Calculated properties

Compound  Case  Theory  Remark  Result
elementary step AlCl* → Al* + Cl* on the mixed Al/Rh-terminated RhAl(110) surface bearing 8.9 pre-adsorbed O per nm²  1.01 nm² surface supercell  harmonic transition-state theory on r2SCAN+rVV10//rev-vdW-DF2  the same calculation in rev-vdW-DF2 missed its lab check on clean surfaces' barriers; the surface itself rearranges; the saddle has no imaginary mode on a rigid slab; the layer rearranges into a higher form than its reference, and a lower one may exist; may include a further rebuilding of the surface  300 °C reverse rate constant per site at unit coverages, log10(k/s⁻¹) 3.3
the reaction Ni(CH2CHCH2)(Cp)* → Ni(cyclo[CCHCHCHCH])(CH2CHCH2)* + H* on Al/Ni-terminated NiAl(110) precovered with 0.6 Ni(Cp) per nm²  1.64 nm² cell  harmonic transition-state theory on r2SCAN+rVV10//rev-vdW-DF2  the same calculation in rev-vdW-DF2 missed its lab check on clean surfaces' barriers; an adsorbate's ring lies on the surface, and has nearly left its metal; DFT didn't follow the whole path  300 °C reverse rate constant per site at unit coverages, log10(k/s⁻¹) -3.6
elementary step SiH₃CH₃* → SiH₂CH₃* + H* on the Si-terminated (111) surface of CoSi₂ at a preadsorbed Si coverage of 16.1 nm⁻²  1.12 nm² surface supercell  harmonic transition-state theory on RPBE//rev-vdW-DF2  -  300 °C reverse rate constant per site at unit coverages, log10(k/s⁻¹) 0.1; log10 of the reactive sticking coefficient at 300 °C -10.5
SiI₃CH₃(ads) → CH₃(ads) + SiI₃(ads) on ScSi(010) (Sc/Si termination, cell axes c < a < b)  -  harmonic transition-state theory on optB88-vdW//rev-vdW-DF2  the same calculation in rev-vdW-DF2 missed its lab check on barriers; it probably has a faster way to split; only an estimate, as no saddle converged; a reactant or product has no intact minimum  300 °C reverse rate constant per site at unit coverages, log10(k/s⁻¹) -5.5
reaction Ru(C2H5)Cp(CO)2* → Ru(cyclo[CCHCHCHCH])(C2H5)(CO)2* + H* on Ru(10-15)  -  harmonic transition-state theory on RPBE//rev-vdW-DF2  an adsorbate's ring lies on the surface, and has nearly left its metal  300 °C reverse rate constant per site at unit coverages, log10(k/s⁻¹) -1.1
reaction cyclo[C(CH2)CCHCHCH]* → cyclo[C(CH)CCHCHCH]* + H* on Si-terminated PtSi(011) (axes b < a < c) precovered with 15.8 Si per nm²  1.58 nm² surface supercell  harmonic transition-state theory on RPBE//rev-vdW-DF2  the surface itself rearranges; the layer rearranges into a lower form than its reference; an adsorbed state may be short-lived; the layer rearranges into a higher form than its reference, and a lower one may exist; the search may have missed a lower arrangement of the layer  300 °C reverse rate constant per site at unit coverages, log10(k/s⁻¹) 3.3
elementary reaction MoBr₄(ads) + SiI₃(ads) → MoBr₃(ads) + SiBrI₃(ads) on Si-terminated hex-MoSi₂(101̄1)  -  harmonic transition-state theory on RPBE//rev-vdW-DF2  the surface itself rearranges; close to its periodic image, so may depend on the cell's size; the path's real top is probably higher; only an estimate, as no saddle converged; further bonds break past the saddle  300 °C reverse rate constant per site at unit coverages, log10(k/s⁻¹) 7.0
reaction MoH2Cp2* → MoH2(Cp)* + (Cp)* on Mo(110)  -  harmonic transition-state theory on r2SCAN+rVV10//rev-vdW-DF2  the same calculation in rev-vdW-DF2 missed its lab check on barriers; it probably has a faster way to split  300 °C reverse rate constant per site at unit coverages, log10(k/s⁻¹) 7.2; log10 of the reactive sticking coefficient at 300 °C 0.0
reaction TiCp2* + H* → Ti(Cp)* + CpH* on Si/Ti-terminated C54-TiSi2(131) (axes a < b < c)  -  harmonic transition-state theory on rev-vdW-DF2  this method missed its lab check on barriers; only an estimate, as no saddle converged  300 °C reverse rate constant per site at unit coverages, log10(k/s⁻¹) 2.4
cleavage of Si₃H₈* into SiH₃SiH₂SiH₂* and H* on the (111) face of Ni/Si-terminated NiSi predosed with 1.3 iPr-amd per square nanometre  1.54 nm² cell, iPr-amd: N,N'-diisopropylacetamidinate  harmonic transition-state theory on rev-vdW-DF2  this method missed its lab check on clean surfaces' barriers; getting through the layer probably has a higher barrier  300 °C reverse rate constant per site at unit coverages, log10(k/s⁻¹) 3.1; log10 γ (reaction probability per gas-phase collision with the surface, no blocking by the layer, 300 °C) -0.8
the reaction N2* → 2 N* on Si-terminated tetragonal WSi2(112) precovered with 14.5 Si per nm²  1.24 nm² cell  harmonic transition-state theory on RPBE//rev-vdW-DF2  the barrier may be far too high, as the path may not begin at the reactant's lowest pose; the search may have missed a lower arrangement of the layer  300 °C reverse rate constant per site at unit coverages, log10(k/s⁻¹) -22.0; log10 of the reactive sticking coefficient at 300 °C -16.8
the reaction MoCl4* → MoCl3* + Cl* on Si-terminated Mo5Si3(110)  -  harmonic transition-state theory on rev-vdW-DF2  this method missed its lab check on barriers; the path may not begin at the reactant's pose; it probably has a faster way to split  300 °C reverse rate constant per site at unit coverages, log10(k/s⁻¹) 0.4; log10 of the reactive sticking coefficient at 300 °C 0.0
reaction Ir(cod)(Cp)* → Ir(cod)* + (Cp)* on Ir(211)  cod: 1,5-cyclooctadiene  harmonic transition-state theory on optB88-vdW//rev-vdW-DF2  the same calculation in rev-vdW-DF2 missed its lab check on barriers; the path may rise further; only an estimate, as no saddle converged  300 °C reverse rate constant per site at unit coverages, log10(k/s⁻¹) -15.6
elementary step Al(CH₃)₃* → Al(CH₃)₂* + CH₃* on IrAl(110) (Al/Ir termination) precovered with 9.8 F per nm²  1.02 nm² surface supercell  harmonic transition-state theory on r2SCAN+rVV10//rev-vdW-DF2  the same calculation in rev-vdW-DF2 missed its lab check on clean surfaces' barriers; the surface itself rearranges; an adsorbed state may be short-lived; the layer rearranges into a higher form than its reference, and a lower one may exist; the layer has a lower arrangement that the search missed; the search may have missed a lower arrangement of the layer; may include a further rebuilding of the surface; an earlier saddle may be higher  300 °C reverse rate constant per site at unit coverages, log10(k/s⁻¹) 6.4
breakdown of CCN already adsorbed on Al/Co-terminated CoAl(110) into CN* and adsorbed C  -  harmonic transition-state theory on optB88-vdW//rev-vdW-DF2  the same calculation in rev-vdW-DF2 missed its lab check on barriers  300 °C reverse rate constant per site at unit coverages, log10(k/s⁻¹) -2.4
cleavage of SiH₂Cl₂* into SiH₂Cl* and Cl* on the (100) face of Co/Si-terminated CoSi predosed with 1.3 iPr-amd per square nanometre  1.56 nm² cell, iPr-amd: N,N'-diisopropylacetamidinate  harmonic transition-state theory on rev-vdW-DF2  this method missed its lab check on clean surfaces' barriers; the barrier may be too high, as the path starts above the reactants' lowest state  300 °C reverse rate constant per site at unit coverages, log10(k/s⁻¹) 4.0; log10 γ (reaction probability per gas-phase collision with the surface, no blocking by the layer, 300 °C) 0.0
dissociation of adsorbed CO into adsorbed C and O atoms on the Si/Ti-terminated Ti₅Si₃(0001) surface  -  harmonic transition-state theory on r2SCAN+rVV10//rev-vdW-DF2  the same calculation in rev-vdW-DF2 missed its lab check on barriers; run without spin, with rev-vdW-DF2's change with spin added; the program warned about an electronic state; an adsorbed atom has sunk below the surface  300 °C reverse rate constant per site at unit coverages, log10(k/s⁻¹) -40.8
reaction Rh(hfac)* + O* → Rh(CF₃C(O)CC(CF₃)O)* + OH* on Rh(100)  hfac: hexafluoroacetylacetonate  harmonic transition-state theory on optB88-vdW//rev-vdW-DF2  the same calculation in rev-vdW-DF2 missed its lab check on barriers; a bond is so stretched that an adsorbate may be little more than its pieces; a ligand is bound by another atom than usual; the barrier may be too low, as DFT didn't follow the whole path  300 °C reverse rate constant per site at unit coverages, log10(k/s⁻¹) 1.4
reaction Co(EtCp)2* → Co(cyclo[C(CHCH3)CHCHCHCH])(EtCp)* + H* on Co(0001)  -  harmonic transition-state theory on RPBE//rev-vdW-DF2  an adsorbate's ring lies on the surface, and has nearly left its metal  300 °C reverse rate constant per site at unit coverages, log10(k/s⁻¹) 10.6
reaction Ti(NH2)CpCl3* → TiCpCl3* + NH2* on N/Ti-terminated TiN(100)  -  harmonic transition-state theory on RPBE//rev-vdW-DF2  an adsorbed state has a lower form, perhaps behind a barrier  300 °C reverse rate constant per site at unit coverages, log10(k/s⁻¹) 5.6
dissociation of adsorbed SiHCl₃ into adsorbed SiHCl₂ and adsorbed Cl on Ni-terminated δ-Ni₂Si(100), axes ordered b < a < c, at a PF₃ precoverage of 2.9 nm⁻²  1.05 nm² surface supercell  harmonic transition-state theory on rev-vdW-DF2  this method missed its lab check on clean surfaces' barriers; the layer rearranges into a higher form than its reference, and a lower one may exist  300 °C reverse rate constant per site at unit coverages, log10(k/s⁻¹) 2.6; log10 γ (reaction probability per gas-phase collision with the surface, no blocking by the layer, 300 °C) 0.0
reaction AlH(CH3)2* → AlH(CH3)* + CH3* on Al/Sc-terminated Al3Sc(111) precovered with 2.5 Me-amd per nm²  2.03 nm² cell, Me-amd: N,N'-dimethylacetamidinate  harmonic transition-state theory on RPBE//rev-vdW-DF2  the barrier may be too high, as the path starts above the reactants' lowest state; the surface itself rearranges; the layer rearranges into a higher form than its reference, and a lower one may exist  300 °C reverse rate constant per site at unit coverages, log10(k/s⁻¹) 6.9; log10 γ (reaction probability per gas-phase collision with the surface, no blocking by the layer, 300 °C) -9.9
the reaction Al(C2H5)I* → Al(C2H5)* + I* on Al-terminated D023-ZrAl3(110)  -  harmonic transition-state theory on RPBE//rev-vdW-DF2  no saddle was found on the path  300 °C reverse rate constant per site at unit coverages, log10(k/s⁻¹) 11.1
dissociation of adsorbed W(CH₃)₆ into adsorbed W(CH₂)(CH₃)₅ and H on W(110)  -  harmonic transition-state theory on RPBE//rev-vdW-DF2  -  300 °C reverse rate constant per site at unit coverages, log10(k/s⁻¹) -7.2